First-principles data

crystal; system; theory; remark; result
clean Ru(0001) surface; etch step ClF3(g) → Cl (on 3 Ru) + F (on 2 Ru) + 2 F (each on 3 Ru) (ClF3 breaking its Cl-F bond), 1.01 nm² surface cell; RPBE//r2SCAN+rVV10; not checked against measurements; reaction energy (from the separated reactants to the product) -7.91 eV
reaction Al(CH3)3* + TiCl4* → Al(CH3)3Cl* + TiCl3* on the Al-terminated Al3Ti(110) surface; -; optB88-vdW//rev-vdW-DF2; this method puts whole depositions too far uphill; reaction energy (each species adsorbed separately) 0.54 eV
otherwise clean Si(001)-2×1 under +1.5% in-plane strain; "reaction SiH2* → SiH* + H* (decomposition of an adsorbed fragment; the group's H moves to a surface Si atom that is two bonds from its site) bridging the two atoms of one dimer (Si and Si), 2.44 nm² surface cell"; HSE06-D3(BJ)//r2SCAN+rVV10; "not checked against measurements; the path was followed in a higher electronic state"; reaction energy 0.13 eV
model native oxide of Mo: a-MoO3, 4.1 OH nm⁻²; "reaction [C4H9O3P]H* + HfCl4 → [C4H9O3P]HfCl3* + HCl at a full inhibitor layer of butylphosphonic acid (bound by BuPO3H2 + OH* → PC4H10O3* + H2O; 3.4 per nm²), less one molecule per cell,, 1.46 nm² supercell"; optB88-vdW//r2SCAN+rVV10; "not checked against measurements; a structure isn't fully relaxed; one patch of a glass that a learned potential made; the reference layer relaxed to a lower form"; reaction energy (from the separated reactants to the separated products) -1.17 eV
a-Al2O3 with an OH site density of 7.2 sites/nm²; "reaction C2H5S* + H* → EtSH at a full inhibitor layer of ethanethiol (bound by EtSH + OH* → C2H5S* + H2O; 4.5 per nm²), 1.11 nm² supercell"; ωB97M-V//r2SCAN+rVV10; "r2SCAN+rVV10 missed its lab check on layers' densities and losses; one patch of a glass that a learned potential made; the slab has a lower form"; "reaction energy (to the adsorbed products) 0.75 eV; reaction energy (to the separated products) 1.92 eV; desorption energy of the gaseous product 1.18 eV"
the reaction CH2NC(CH3)NC* → CHNC(CH3)NC* + H* on Co/Si-terminated CoSi(100); -; RPBE//rev-vdW-DF2; not checked against measurements; reaction energy (each species adsorbed separately) 0.54 eV
splitting of CH3CO* into co-products CH3* and CO* on the (110) face of tungsten; -; RPBE//rev-vdW-DF2; not checked against measurements; reaction energy (each species adsorbed separately) 0.04 eV
otherwise H-covered Si(001)-2×1, with its top layer of Ge; "reaction Cl* + H* → HCl(g) (recombinative desorption; both atoms leave one Ge atom) with both atoms from the first of two neighbouring top atoms that aren't dimerised (GeH-Cl and GeH-H), 2.36 nm² cell"; ωB97M-V//r2SCAN+rVV10; not checked against measurements; "reaction energy (to the separated products) 1.58 eV; reaction energy (to the adsorbed products, before desorption) 1.42 eV; desorption energy of the gaseous product 0.16 eV"
the reaction Al(acac)(CH3)2* → Al(acac)(CH3)* + CH3* on Al-terminated θ-CuAl2(001); acac: acetylacetonate; RPBE//rev-vdW-DF2; this method puts whole depositions too far uphill; reaction energy (each species adsorbed separately) -0.32 eV
a-SiO2 with an OH site density of 4.1 sites/nm²; "reaction [C4H9O3P]H* + MoCl5 → [C4H9O3P]MoCl4* + HCl at a full inhibitor layer of butylphosphonic acid (bound by BuPO3H2 + OH* → PC4H10O3* + H2O; 3.4 per nm²), less one molecule per cell,, 1.45 nm² supercell"; r2SCAN+rVV10; "not checked against measurements; a chelated product may be lower; one patch of a glass that a learned potential made; the slab has a lower form"; reaction energy (from the separated reactants to the separated products) 0.00 eV
β-Si3N4(0001) with surface group densities of 6.0 nm⁻² for NH2 and 6.0 nm⁻² for NH; etch step (*N)2(*NH)SiBr + HF(g) + H2O(g) → (*N)2SiBrF···*NH2 + H2O(g) (HF adding across the Si-N back bond (to *NH), with H2O as the proton's relay), 1.50 nm² surface cell; HSE06-D3(BJ)//r2SCAN+rVV10 with a CCSD(T) cluster correction; "not checked against measurements; other bonds change too; the product isn't quite the equation's"; "reaction energy (from the separated reactants to the separated products) -1.09 eV; reaction energy (from the separated reactants to the adsorbed products, before desorption) -1.64 eV; desorption energy of the gaseous product 0.55 eV"
dissociation of adsorbed AlH2(N(CH3)3) into adsorbed AlH(N(CH3)3) and an adsorbed H atom on the Al/Ni-terminated (110) surface of NiAl; -; rev-vdW-DF2; this method puts whole depositions too far uphill; reaction energy (each species adsorbed separately) -0.03 eV
the reaction Al(CH3CH(CH2)CH3)(Me-amd)* → Al(Me-amd)* + CH3CH(CH2)CH3* on Al/Ir-terminated IrAl(110); Me-amd: N,N'-dimethylacetamidinate; rev-vdW-DF2; this method puts whole depositions too far uphill; reaction energy (each species adsorbed separately) -0.11 eV
the reaction Al(CH3)I2* → Al(CH3)I* + I* on Al-terminated γ-TiAl(110); -; RPBE//rev-vdW-DF2; this method puts whole depositions too far uphill; reaction energy (each species adsorbed separately) -0.07 eV
reaction Ta(N(CH3)2)3(NH3)* → Ta(HN(CH3)2)(N(CH3)2)2(NH2)* on N-terminated ε-TaN(10-11); -; RPBE//rev-vdW-DF2; this method puts whole depositions too far uphill; reaction energy (each species adsorbed separately) -0.22 eV
elementary step Ir(CH2CHCH2)2* + * → Ir(CH2CHCH2)(CH2CHCH)* + H* on Ir(111); -; RPBE//rev-vdW-DF2; this method puts whole depositions too far uphill; reaction energy (each species adsorbed separately) -0.25 eV